| compound | case | theory | remark | result |
|---|---|---|---|---|
| gas-phase dissociative ionization e⁻ + BF3(OMe2) → BF2(OMe2)⁺ + F + 2 e⁻ | - | PBE0-D3(BJ)//ωB97X-D3(BJ) | not checked against measurements | thermochemical reaction threshold ΔE(0 K) 12.23 eV |
| polar orthorhombic (Pca21) HfO$_{2}$ with Sr on 3.12% of the cation sites and compensating vacancies on 1.56% of the O sites | (111) film at +2% biaxial strain, one quasi-random Hf31SrO63 cell, uniform polarization reversal with the polar and spacer layers swapping roles | LDA | not checked against measurements | ΔE between final and initial polarization states, E$_{final}$ − E$_{initial}$, with dopants kept on their original sites 13.1 meV per formula unit; ferroelectric polarization P$_{s}$ along c, half of the total reversal 2P_s 48.4 μC/cm2 |
| amorphous SiO2 with 4.1 OH per nm² | band of the Si-O stretch of OH bonded to Si (mixed with the motion of the slab's own bonds; bend of OH bonded to Si; the higher in wavenumber of 2 such; one mode per cell) at the reacting site after the step O-H* + O-SiH3* → (O)2SiH2* + H2 (earlier: SiH3(NiPr2) binds at O-H and loses NiPr2 as HNiPr2), 1.5 nm² cell | PBEsol | one small patch, and a learned potential made the glass; the product may have lower forms | avg. bond length (stretching bonds) 1.614 angstrom |
| clean TiN(100) vs. a-SiO$_{2}$ with 4.1 OH/nm² | initial uptake of WF6 after the inhibitor (dimethylamino)trimethylsilane (100 Pa; a layer with a one-molecule gap in each cell wherever it stays), precursor at 10 Pa | transition-state theory on r²SCAN+rVV10 (no better than guessing on published processes) | this method missed its lab check on sticking probabilities; first steps on ideal surfaces, not a film's selectivity; one patch of a glass that a learned potential made; the limits are for a further step that takes 1 s or no time; the slab has a lower form; this approach missed its lab check on selectivity | lower limit of log10 of the uptake rate on TiN(100) over that on SiO$_{2}$ at 250 °C 7.1; upper limit of lg(R_TiN(100)/R_SiO$_{2}$) at T = 250 °C 9.8 |
| GaN with dual cation substitution by Ca (16.7%) and Hf (16.7%) in the layered-hexagonal (h-BN-type) phase, layers held planar | stress-free, one quasi-random Ga32Ca8Hf8N48 cell | PBEsol | not checked against measurements | energy relative to the wurtzite phase 217.1 meV per formula unit |
| w-AlN:Sc with Sc at 16.7% of cation sites | (0001) film at -1% biaxial strain, one quasi-random Al40Sc8N48 cell, lowest unconstrained path found for polarization reversal in 48 formula units | r²SCAN+rVV10 | not checked against measurements | ferroelectric switching energy barrier 83.2 meV per formula unit |
| amorphous In-Zn mixed oxide with a molar In-to-Zn ratio of 1:5 | O atom (neighbours Zn at 1.96 Å (which has 4 O), Zn at 1.98 Å (4 O), Zn at 1.99 Å (4 O), In at 2.21 Å (4 O); 3.1 Å from the defect) at an O vacancy (charge +1; the missing O was bonded to 1 In and 3 Zn; nearest metals Zn at 2.0 Å, In at 2.0 Å, Zn at 2.3 Å, Zn at 2.4 Å and Zn at 3.6 Å) | r2SCAN | not checked against measurements; a learned potential made the glass; this form is never the stable one in HSE06 | ¹⁷O Fermi contact term -30.3 MHz; principal ¹⁷O HFCC (smallest in magnitude) -21.6 MHz; oxygen-17 principal hyperfine parameter A of intermediate magnitude -21.7 MHz; largest-magnitude principal value of the ¹⁷O hyperfine tensor -47.7 MHz |
| gaseous Cr(CO)4 | - | PBE0-D3(BJ) | - | permanent electric dipole moment 3.90 D; HOMO eigenvalue -6.76 eV; theoretical HOMO–LUMO gap 3.80 eV; E$_{ZPE}$ 89.7 kJ mol⁻¹; S° at T = 298 K 392 J/(mol K); strongest IR band position (harmonic) 2062 cm-1 |
| beta-silicon nitride | yttrium substitutional on silicon (YSi), charge -1, no free-carrier scattering, 1e20 defects/cm³, averaged over directions | HSE06 (partly with r²SCAN force constants) + T-matrix and Boltzmann transport | the same calculation in r2SCAN missed its lab check on dopants that give free carriers; the defect's scattering is probably a little low; this method makes the pure crystal's conductivity far too high; a defect's relative effect may be much too large | lattice thermal conductivity reduction at 300 K 73 % |
| polar orthorhombic (Pca21) Hf0.5Zr0.5O2 with Lu on 12.5% of the cation sites and Nb on 12.5% of the cation sites | stress-free, one quasi-random Hf12Zr12Lu4Nb4O64 cell, uniform polarization reversal with oxygen crossing the cation planes, through Pbcm | PBEsol | not checked against measurements | ferroelectric switching energy barrier 137.3 meV per formula unit; ΔE between final and initial polarization states, E$_{final}$ − E$_{initial}$, with dopants kept on their original sites 0.2 meV per formula unit; ferroelectric polarization P$_{s}$ along c, half of the total reversal 2P_s 66.4 μC/cm2 |
| transfer of one H atom from adsorbed cyclo[CH$_{2}$CH$_{2}$CH$_{2}$CH$_{2}$CH$_{2}$CH] to the surface, giving cyclo[CH$_{2}$CH$_{2}$CH$_{2}$CH$_{2}$CHCH]*, on the aluminum-terminated (110) facet of Al$_{3}$Ti | - | RPBE//rev-vdW-DF2 | - | activation energy from the adsorbed reactant 1.36 eV |
| an O vacancy near the interface of Hf0.5Zr0.5O2/SiO2 on Si(001) | 0.8 Å into the amorphous SiO2 from interface 3, the second interface of SiO2 with Hf0.5Zr0.5O2, at a site bonded to 1 Hf + 1 Si + 1 Zr, Fermi level at the VBM of Si, against O2 molecules | HSE06 | one site in one model; not converged with the cell's size; not checked against measurements | ΔH$_{f}$ (q = +2) 5.44 eV |
| aminated monoclinic HfO2(001), with 3.8 bridging NH2 and 3.8 bridging OH per nm² | reacted acetylacetone (enol) (split into C5H7O2 (on Hf) and H (on N)), coverage 0.95 per nm² | r²SCAN on r²SCAN+rVV10 geometries | the surface is metastable, as it has a lower form; other products may be lower | adsorption-induced vacuum level shift ΔE$_{vac}$ (relative to the surface without adsorbate) -1.00 eV |
| electron-induced loss of a singly charged iodine cation from gas-phase HfOI leaving neutral HfO and 2 free electrons | - | r²SCAN-D4//ωB97X-D3(BJ) | not checked against measurements; includes a large, rough spin-orbit shift | thermochemical reaction threshold ΔE(0 K) 13.67 eV |
| bare Mo(110) | reaction Mo(MeCp)(CO)2(NO) → O* + C8H7MoNO2* (Mo(MeCp)(CO)2(NO) = dicarbonyl(methylcyclopentadienyl)(nitrosyl)molybdenum), 1.12 nm² cell | r²SCAN+rVV10 | this method missed its lab check on barriers | TS energy relative to separated reactants -6.78 eV |
| interstitial H in a stack of orthorhombic Hf0.5Zr0.5O2 between TiN(111) electrodes with 5.6 more O per nm² | 2.5 Å from the electrode's outer plane at interface 1, 6.3×10¹³ per cm² | PBEsol | one site in one model; not checked against measurements | defect formation energy for electrons exchanged with the electrode Fermi level, with respect to H$_{2}$ molecules 0.17 eV |
| amorphous InGaZnO4 | O atom (bonded to 1 In, 1 Ga and 2 Zn; 3.94 Å from the defect) at an O vacancy (charge 0; the missing O was bonded to 1 In, 1 Ga and 2 Zn; nearest metals Ga at 1.7 Å, Zn at 1.8 Å, Zn at 2.3 Å, In at 2.4 Å and Zn at 3.2 Å) | LAK on r²SCAN geometries | such values missed their lab check; a learned potential made the glass; the sign means little, as η is near 1 | ¹⁷O quadrupole coupling C_Q (eQV_zz/h) -3.34 MHz |
| free-standing (011) slab of polar orthorhombic (Pca21) Hf$_{0.5}$Zr$_{0.5}$O$_{2}$ with 8 cation layers | polar axis c, Hf and Zr in alternate planes, at -3% biaxial strain, with 1 × (OH⁻ added on the positive face and H⁺ added on the negative face) per 35 Å² cell | one-shot HSE06 on r²SCAN+rVV10 orbitals and geometries | not checked against measurements | γ$_{surf}$ (mean of both faces, relative to the equally strained crystal and free H2O at 0 K) 1.05 J m-2; energy relative to the bulk monoclinic (P21/c) phase without strain and free H2O at 0 K 428.8 meV per cation; energy of the corresponding bulk at the same strain with respect to unstrained monoclinic (P21/c) bulk 141.1 meV per cation |
| OH occupying one Se site in an unsupported 1T-phase SnSe$_{2}$ monolayer | - | rev-vdW-DF2 | depends on the cell's size; not checked against measurements | formation energy when neutral (from O2 gas, H2 gas and solid Se) -2.18 eV |
| loss of one I atom from adsorbed CH$_{3}$I to the surface, forming CH$_{3}$* and I*, on Si-terminated Mo$_{3}$Si(110) | - | rev-vdW-DF2 | this method missed its lab check | activation energy from the adsorbed reactant 0.74 eV; transition-state energy referenced to the vapor-phase reactant -0.04 eV |
| one Hf atom on free-standing monolayer h-BN with a six-atom hole (one ring) whose 6 rim atoms each carry one H | - | RPBE on r²SCAN+rVV10 geometries | the same calculation in r2SCAN+rVV10 missed its lab check | energy at the penetration transition state, referenced to the free atom -0.21 eV; energy at the through-sheet saddle point with respect to an adatom on the defect-free sheet -0.09 eV |
| amorphous 5:1:3 indium-gallium-zinc oxide | In atom (bonded to 6 O; 2.57 Å from the defect) at an O vacancy holding two H (charge +2; as one H on metal and a hydroxyl; the missing O was bonded to 2 In and 1 Zn; nearest metals In at 2.0 Å, In at 2.1 Å, Zn at 2.3 Å, In at 3.2 Å and Zn at 3.3 Å) | r2SCAN | such values missed their lab check, which had only other elements; a learned potential made the glass | C_Q (e²qQ/h) of ¹¹⁵In -136 MHz; EFG asymmetry parameter η 0.82 |
| third intermediate in the aqueous cleavage of the Si-Si bond of SiHF-Si on an edge of a ten-atom cage cut from silicon and capped with H, as on a (100) face (a cluster model of silicon) by F⁻ | 3 further explicit waters, etchant at 1 mol/L, associative path; at this point: with the bond broken and a new group on the center | B3LYP-D4/C-PCM | - | length of the Si–Si bond to the leaving group 4.398 angstrom; Si–O bond distance (new bond) 1.939 angstrom; ∠(new bond, bond to LG) 42 deg |
| Ga vacancy near the interface of Al2O3 on GaN(0001) | 6.1 Å into the GaN from interface 1, the Ga face, (0001), of GaN against Al2O3, at a site bonded to 4 N | HSE06 | one site in one model; not converged with the cell's size; this method missed its lab check | -2/-3 CTL relative to the GaN VBM 2.03 eV; E$_{CBM}$(GaN) − ε(-2/-3) 1.18 eV; trap energy E$_{T}$ − E$_{V}$ for the -2/-3 transition, with respect to the a-Al$_{2}$O$_{3}$ valence band 2.40 eV; thermodynamic transition level (-2/-3), energy below the conduction band minimum of amorphous Al$_{2}$O$_{3}$ 3.03 eV |